First-principles data

DFT-LDA run on Sc6Sn2N (space group Fm-3m), (111) surface, 15.4 Å film finished: DOS near EF (about ±0.2 eV) = 1.230 states/eV per atom
r2SCAN meta-GGA run on Ag2Pd6Pt (space group C2/m, No. 12) finished: DOS near EF (about ±0.2 eV) = 1.357 states/eV per atom
HSE06 hybrid DFT run on CaAg3Ga3 (space group P21/m), (010) surface, 4.4 Å film finished: DOS near EF (about ±0.2 eV) = 0.397 states/eV per atom
DFT-LDA run on AgCr2S4 (space group C2/m, No. 12), (001) surface, film thickness 10.5 Å finished: DOS near EF (about ±0.2 eV) = 0.464 states/eV per atom, spin polarization near the Fermi level = -57.73 %, largest atomic spin magnetic moment = 2.185 μB
r2SCAN meta-GGA run on Bi2Ag2Ba (space group P4/nmm, No. 129), (100) surface, film thickness 9.9 Å finished: DOS near EF (about ±0.2 eV) = 0.464 states/eV per atom
DFT (PBEsol) run on RuMnNbTi (space group P4mm, No. 99) finished: DOS near EF (about ±0.2 eV) = 0.323 states/eV per atom, polycrystalline shear modulus in the Voigt-Reuss-Hill approximation = 100.6 GPa, modulus of elasticity (Hill average) = 263.9 GPa, C11 = 443.2 GPa, C12 = 118.0 GPa, C13 = 134.8 GPa
rev-vdW-DF2 run on SnZrSe4 (space group C2/m, No. 12), two-dimensional structure, 2-layer stack finished: DOS near EF (about ±0.2 eV) = 0.253 states/eV per atom
HSE06 hybrid DFT run on IrCaB (space group C2/m, No. 12), (100) surface, film thickness 10.4 Å finished: DOS near EF (about ±0.2 eV) = 0.241 states/eV per atom
r2SCAN meta-GGA run on BaZn2Al (space group R3m), (11-20) surface, 6.5 Å film (remark: doubtful) finished: DOS near EF (about ±0.2 eV) = 0.665 states/eV per atom
DFT (PBEsol) run on Zn4IrY5 (space group P4/mmm, No. 123), (110) surface, film thickness 9.9 Å finished: DOS near EF (about ±0.2 eV) = 0.824 states/eV per atom
HSE06 hybrid DFT run on Ag8Al (space group I4/mmm), (100) surface, 8.5 Å film finished: DOS near EF (about ±0.2 eV) = 0.269 states/eV per atom
HSE12s run on Sc4La2Ge3O2 (space group I4/mmm, No. 139), (101) surface, film thickness 8.4 Å finished: DOS near EF (about ±0.2 eV) = 0.468 states/eV per atom
r2SCAN+rVV10 run on YBa2S3 (space group P-3m1, No. 164), (10-10) surface, film thickness 14.4 Å finished: DOS near EF (about ±0.2 eV) = 0.295 states/eV per atom
r2SCAN meta-GGA run on Ga2Ni3Mn (space group P-3m1, No. 164) finished: DOS near EF (about ±0.2 eV) = 0.588 states/eV per atom, spin polarization near the Fermi level = -29.29 %, largest atomic spin magnetic moment = 3.804 μB
HSE06 hybrid DFT run on Pt2Hf (space group I4/mmm, No. 139), (110) surface, film thickness 12.1 Å finished: DOS near EF (about ±0.2 eV) = 0.249 states/eV per atom
MS-B86bl run on ScNiAlN (space group P4/nmm) finished: DOS near EF (about ±0.2 eV) = 0.374 states/eV per atom